Computed values

Li2ClF in P4/mmm
functional: PET-OMAD-S (machine-learned potential)
mixing energy relative to LiF and LiCl in the Fm-3m structure: 170.6 meV/atom